DFT results

hybrid DFT (HSE06) gives Mn3SiO8 (Cmmm) a calculated direct band gap of 2.16 eV. hybrid DFT (HSE06) predicts that MgZrSe2 (No. 194) has a calculated direct band gap of 1.28 eV. hybrid DFT (HSE06) predicts that Na2O2 (No. 205) has a calculated direct band gap of 4.72 eV. hybrid DFT (HSE06) gives TlGa2ClF6 (No. 7) a calculated direct band gap of 5.07 eV. hybrid DFT (HSE06) predicts that As4S (Cmcm) has a calculated direct band gap of 1.12 eV. hybrid DFT (HSE06) predicts that CsAgCd3Te4 (No. 21) has a calculated direct band gap of 1.86 eV. r2SCANh gives LaLuO3 (No. 62) a calculated direct band gap of 5.91 eV, a density ρ of 8.23 g/cm3 and an energy above the convex hull of competing phases of -12 meV atom⁻¹. Experimentally, it has an optical gap of 5.6 eV (perovskite). r2SCAN+rVV10 predicts that LiTl2CuTe2 (Pmn21) has a calculated direct band gap of 1.06 eV.